Simulation summary

1. pristine Co(0001), reaction [C5H14NSi]* + Ru(EtCp)2 → EtCp* + [C5H14NSi]Ru(EtCp)* (Ru(EtCp)2 = bis(ethylcyclopentadienyl)ruthenium) at a full inhibitor layer of (dimethylamino)trimethylsilane (bound by SiMe3(NMe2) → SiC5H14N* + ½ H2; 2.0 per nm²), less one molecule per cell,, 1.47 nm² surface unit cell, gas-phase pressure of 10 Pa: transition-state theory on optB88-vdW//r²SCAN+rVV10 (remark: not checked against measurements; from a constrained structure, not a true saddle; with estimated vibrations) log10 of the rate constant from the adsorbed state in s⁻¹ at 250 °C -25.7
2. a-SiO2 slab with 4.1 surface OH per nm², reaction O-[C4H12NSi]* + HfCp(NMe2)3 → O-Hf(C5H5)(NMe2)2* + [C4H12NSi]NMe2 (HfCp(NMe2)3 = (cyclopentadienyl)tris(dimethylamido)hafnium) at a full inhibitor layer of bis(dimethylamino)dimethylsilane (bound by SiMe2(NMe2)2 + H* → SiC4H12N* + C2H7N; 2.1 per nm²), less one molecule per cell,, 1.45 nm² surface unit cell, gas-phase pressure of 10 Pa: transition-state theory on optB88-vdW//r²SCAN+rVV10 (remark: not checked against measurements; one patch of a glass that a learned potential made; the reference layer relaxed to a lower form; the slab has a lower form; with estimated vibrations) log10 of the rate constant from the adsorbed state in s⁻¹ at 250 °C -8.7
3. β-Si3N4(0001) with 6.0 OH and 6.0 NH per nm², reaction Mo(C6H6)2 → Mo(C6H6)* + C6H6, 1.50 nm² cell, gas at 10 Pa: transition-state theory on optB88-vdW//r²SCAN+rVV10 (remark: r2SCAN+rVV10 missed its lab check on sticking probabilities; a lower path may exist; an upper limit; from a constrained structure, not a true saddle; the slab has a lower form; with estimated vibrations) log10 of the rate constant from the adsorbed state in s⁻¹ at 250 °C -13.9
4. a-HfO2 slab with 6.7 surface OH per nm², reaction [C6H6N]* + MoCl5 → Cl* + [C6H6N]MoCl4 at a full inhibitor layer of aniline (bound by aniline + OH* → C6H6N* + H2O; 4.2 per nm²), less one molecule per cell,, 1.19 nm² surface unit cell, gas-phase pressure of 10 Pa: transition-state theory on HSE06-D3(BJ)//r²SCAN+rVV10 (remark: not checked against measurements; one patch of a glass that a learned potential made; with estimated vibrations) log10 of the rate constant from the adsorbed state in s⁻¹ at 400 °C 7.1
5. clean (001) surface of C54-TiSi2, reaction Si-[C3H9Si]* + Hf(NMe2)4 → Si-Hf(NMe2)3* + [C3H9Si]NMe2* (Hf(NMe2)4 = tetrakis(dimethylamido)hafnium) at a full inhibitor layer of (dimethylamino)trimethylsilane (bound by SiMe3(NMe2) → SiC3H9* + C2H6N*; 1.3 per nm²), 1.57 nm² surface unit cell, gas-phase pressure of 10 Pa: transition-state theory on optB88-vdW//r²SCAN+rVV10 (remark: not checked against measurements; other bonds change too; the slab has a lower form; with estimated vibrations) log10 of the rate constant from the adsorbed state in s⁻¹ at 250 °C -10.4
6. bare TiN(100) slab, reaction [CH3S]* + MoCl5 → Cl* + [CH3S]MoCl4 at a full inhibitor layer of methanethiol (bound by MeSH → CH3S* + ½ H2; 6.2 per nm²), 1.78 nm² surface unit cell, gas-phase pressure of 10 Pa: transition-state theory on optB88-vdW//r²SCAN+rVV10 (remark: not checked against measurements; from a constrained structure, not a true saddle; its electronic state is in doubt; the adsorbed precursor is ionized, so this holds only at about one per cell; with estimated vibrations) log10 of the rate constant from the adsorbed state in s⁻¹ at 400 °C 3.4
7. pristine Ru(0001), reaction [C4H9S]* + Hf(OiPr)4 → OiPr* + [C4H9S]Hf(OiPr)3 (Hf(OiPr)4 = tetraisopropoxohafnium) at a full inhibitor layer of butanethiol (bound by BuSH → C4H9S* + ½ H2; 5.7 per nm²), 1.57 nm² surface unit cell, gas-phase pressure of 10 Pa: transition-state theory on optB88-vdW//r²SCAN+rVV10 (remark: not checked against measurements; a structure isn't fully relaxed; a surface atom is drawn up, over an unknown barrier; an inhibitor lifts off the surface, over an unknown barrier; from a constrained structure, not a true saddle; with estimated vibrations) log10 of the rate constant from the adsorbed state in s⁻¹ at 250 °C -51.1
8. a-Ta2O5 slab with 4.7 surface OH per nm², reaction O-H* + Hf(NMe2)4 → O-Hf(NMe2)3* + HNMe2 (Hf(NMe2)4 = tetrakis(dimethylamido)hafnium) at a full inhibitor layer of butanethiol (bound by BuSH + OH* → C4H9S* + H2O; 3.1 per nm²), 1.27 nm² surface unit cell, gas-phase pressure of 10 Pa: transition-state theory on ωB97M-V//r²SCAN+rVV10 (remark: not checked against measurements; from a constrained structure, not a true saddle; one patch of a glass that a learned potential made; the slab has a lower form; with estimated vibrations) log10 of the rate constant from the adsorbed state in s⁻¹ at 250 °C 3.3
9. pristine Mo(110), reaction Mo(PhEt)2 → Mo(PhEt)* + PhEt* (Mo(PhEt)2 = bis(ethylbenzene)molybdenum) at a full inhibitor layer of acetylacetone (enol) (bound by Hacac → C5H7O2* + ½ H2; 3.3 per nm²), less one molecule per cell,, 1.54 nm² surface unit cell, gas-phase pressure of 10 Pa: transition-state theory on rev-vdW-DF2//r²SCAN+rVV10 (remark: not checked against measurements; from a constrained structure, not a true saddle; the top may be a constrained point on the way into the layer; with estimated vibrations) log10 of the rate constant from the adsorbed state in s⁻¹ at 250 °C -16.2
10. a-InGaZnO4 slab with 6.9 surface OH per nm², reaction [C4H9S]* + HfCl4 → Cl* + [C4H9S]HfCl3 at a full inhibitor layer of butanethiol (bound by BuSH + OH* → C4H9S* + H2O; 5.2 per nm²), less one molecule per cell,, 1.16 nm² surface unit cell, gas-phase pressure of 10 Pa: transition-state theory on rev-vdW-DF2//r²SCAN+rVV10 (remark: not checked against measurements; from a constrained structure, not a true saddle; one patch of a glass that a learned potential made; the products lie above the transition state; the slab has a lower form; the top may be a constrained point on the way into the layer; with estimated vibrations) log10 of the rate constant from the adsorbed state in s⁻¹ at 250 °C 7.4
11. pristine Cu(111), reaction Hf(NEtMe)4 → Hf(NEtMe)3* + NEtMe* (Hf(NEtMe)4 = tetrakis(ethylmethylamido)hafnium) at a full inhibitor layer of butanethiol (bound by BuSH → C4H9S* + ½ H2; 6.1 per nm²), less one molecule per cell,, 1.48 nm² surface unit cell, gas-phase pressure of 10 Pa: transition-state theory on rev-vdW-DF2//r²SCAN+rVV10 (remark: not checked against measurements; a surface atom is drawn up, over an unknown barrier; from a constrained structure, not a true saddle; with estimated vibrations) log10 of the rate constant from the adsorbed state in s⁻¹ at 250 °C -24.6
12. amorphous Al2O3 with 7.2 OH per nm², reaction O-H* + Ru(cymene)(chd) → O-Ru(chd)(cymene·H)* (Ru(cymene)(chd) = (1,3-cyclohexadiene)(p-cymene)ruthenium), 1.11 nm² cell, gas at 10 Pa: transition-state theory on optB88-vdW//r²SCAN+rVV10 (remark: r2SCAN+rVV10 missed its lab check on sticking probabilities; a lower path may exist; an approximate top, which may be no true saddle; crowded by its periodic images; includes a surface proton's move; one patch of a glass that a learned potential made; the slab has a lower form) log10 of the rate constant from the adsorbed state in s⁻¹ at 250 °C -5.9
13. H/Si(100)-(2×1) at one H per dimer atom, reaction HfCpCl3 → Hf(C5H5)Cl2* + Cl* (opening one of the surface's Si-Si bonds; HfCpCl3 = trichloro(cyclopentadienyl)hafnium), 1.18 nm² surface unit cell, gas-phase pressure of 10 Pa: transition-state theory on optB88-vdW//r²SCAN+rVV10 (remark: r2SCAN+rVV10 missed its lab check on sticking probabilities; with estimated vibrations) log10 of the rate constant from the adsorbed state in s⁻¹ at 250 °C -4.5
14. amorphous Si2N2O with 1.7 NH2, 3.4 OH and 3.4 NH per nm², reaction O-[C3H9Si]* + HfCl4 → O-HfCl3* + [C3H9Si]Cl at a full inhibitor layer of (dimethylamino)trimethylsilane (bound by SiMe3(NMe2) + H* → SiC3H9* + C2H7N; 2.5 per nm²), less one molecule per cell,, 1.18 nm² cell, gas at 10 Pa: transition-state theory on HSE06-D3(BJ)//r²SCAN+rVV10 (remark: not checked against measurements; its edge-sharing tetrahedra may be unusually reactive; one patch of a glass that a learned potential made; the slab has a lower form; with estimated vibrations) log10 of the rate constant from the adsorbed state in s⁻¹ at 250 °C -3.7
15. pristine W(110), reaction [C11H19O2]* + HfCl4 → Cl* + [C11H19O2]HfCl3* at a full inhibitor layer of 2,2,6,6-tetramethyl-3,5-heptanedione (enol) (bound by Hthd → C11H19O2* + ½ H2; 1.3 per nm²), 1.48 nm² surface unit cell, gas-phase pressure of 10 Pa: transition-state theory on optB88-vdW//r²SCAN+rVV10 (remark: not checked against measurements; from a constrained structure, not a true saddle; the top may be a constrained point on the way into the layer; with estimated vibrations) log10 of the rate constant from the adsorbed state in s⁻¹ at 250 °C 3.5
16. model native oxide of W: a-WO3, 4.1 OH nm⁻², reaction Hf(MeCp)2Me(OMe) → Hf(MeCp)2(OMe)* + Me* (Hf(MeCp)2Me(OMe) = methoxo(methyl)bis(methylcyclopentadienyl)hafnium), 1.46 nm² surface unit cell, gas-phase pressure of 10 Pa: transition-state theory on rev-vdW-DF2//r²SCAN+rVV10 (remark: this method missed its lab check on sticking probabilities; a lower path may exist; one patch of a glass that a learned potential made; with estimated vibrations) log10 of the rate constant from the adsorbed state in s⁻¹ at 250 °C 0.3